Simulation summary

r2SCAN+rVV10 predicts that a Hf atom (in C6H16HfN2; bonded to 2 N, and to 3 O of the surface) of the adsorbed product of the step O-H* + O-Hf(NEtMe)3* → (O)2Hf(NEtMe)2* + HNEtMe (earlier: Hf(NEtMe)4 binds at O-H and loses NEtMe as HNEtMe) on amorphous Ta2O5 surface with OH at an areal density of 4.7 nm⁻² (coverage 0.79 × 10¹⁴ cm⁻²) (remark: one small patch, and a learned potential made the glass; the surface is metastable, as it has a lower form; the product may have lower forms) has a min. Hf-N bond distance of 2.01 Å, a max. Hf-N bond distance of 2.02 Å, a length of the shortest bond from hafnium to surface oxygen of 2.05 Å, a maximum Hf–O bond distance to the substrate of 2.14 Å and a vertical position with respect to the top non-H surface atom prior to adsorption of 0.2 Å.
r2SCAN+rVV10 predicts that a Hf atom (in C12H33HfN4; bonded to 4 N, and to 2 O of the surface) of reacted Hf(NEtMe)4 (turned into C12H33HfN4 (with H from the slab, on Ga and O)) on amorphous InGaZnO4 surface with OH at an areal density of 6.9 nm⁻² (coverage 0.43 × 10¹⁴ cm⁻²) (remark: one small patch, and a learned potential made the glass; the surface is metastable, as it has a lower form; other products may be lower) has a min. Hf-N bond distance of 2.07 Å, a max. Hf-N bond distance of 2.42 Å, a length of the shortest bond from hafnium to surface oxygen of 2.09 Å, a maximum Hf–O bond distance to the substrate of 2.11 Å and a vertical position with respect to the top non-H surface atom prior to adsorption of 1.2 Å.
r2SCAN+rVV10 gives a Hf atom (bonded to 3 N and C, and to 3 W of the surface) of intact adsorbed HfCp(NMe2)3 on bare W(110) (coverage 0.88 per nm²) (remark: partly dissociated, with a bond stretched by over 18%) a min. Hf-N bond distance of 2.05 Å, a max. Hf-N bond distance of 2.26 Å, a r(Hf-C) of 2.88 Å, a length of the shortest bond from hafnium to surface tungsten of 3.02 Å, a maximum Hf–W bond distance to the substrate of 3.23 Å and a vertical position with respect to the top non-H surface atom prior to adsorption of 2.5 Å.